First-principles data

compound & symmetry & system & method & remark & quadrupole coupling eQVzz/h of ⁶⁹Ga [MHz] & field-gradient asymmetry η & net spin on the atom (in its Voronoi cell) [electrons] & net s spin on the atom (in its PAW sphere) [electrons] & net p spin on the atom (in its PAW sphere) [electrons] & net d spin on the atom (in its PAW sphere) [electrons] \\
\hline
wurtzite GaN & P63mc & vacancy of N next to interstitial H, charge +1, spin 1/2, about Cs symmetry, nucleus: Ga with 1 H at 1.79 Å and 3 N at 1.90 to 1.91 Å, 3.46 Å from the atom with the most spin & HSE06 & this charge is never the stable one & 55.8 & 0.21 & 0.016 & 0.005 & 0.012 & 0.006 \\